a shorted capacitor of polar (Pca21) Hf0.5Zr0.5O2 (001) between Mo(110) electrodes, 8 cation planes thick, ordered alloy, bcc Mo strained to fit the film, abrupt single-domain model, polarization counted from cubic fluorite, with Nb in place of the metal of the electrode's first plane at its top interface, polarized away from the top interface
functional: r²SCAN+rVV10
remark: the same calculation in HSE06 missed its lab check
electron barrier (interface that the polarization points away from): 1.05 eV
electron barrier (interface that the polarization points toward): 1.62 eV
hole barrier (interface that the polarization points away from): 3.56 eV
hole barrier (interface that the polarization points toward): 2.99 eV